Calculated properties

1. K₂SbNbO₆ (P4/mmm): HSE06@PBE calculated bandgap 2.24 eV
2. NbO₂ (C2/m): DFT (PBEsol) D(E) averaged from about 0.4 eV below to about 0.4 eV above E_F 0.316 states/eV per atom
3. HgSc₂S₄ (P4̄2m): DFT (PBE) formation energy -1.21 eV/atom
4. NbSiC2 (P3m1), P3m1 order with 38% unlike pairs: r2SCAN meta-GGA D(E) averaged from about 0.4 eV below to about 0.4 eV above E_F 0.368 states/eV per atom
5. Ir₂Ni₂GeSi₃ (Pm): DFT (PBEsol) formation energy -0.59 eV/atom
6. rocksalt RbCl: PBE+D3(BJ) average electronic part of the relative permittivity 2.336, long-wavelength index of refraction (isotropic average) 1.528, signed birefringence (n_ε − n_ω) 0.000; vs experiment: electronic permittivity = 2.2 (NaCl type, infrared reflectivity oscillator fit), refractive index = 1.5016 (rock-salt, at 486 nm)
7. PbSi₅N₈ (R3̄m): r2SCAN meta-GGA calculated smallest direct gap 1.416 eV
8. Ge₃Sn₃N₈ (C2): PET-OMat-S (machine-learned potential) bulk elastic modulus 125 GPa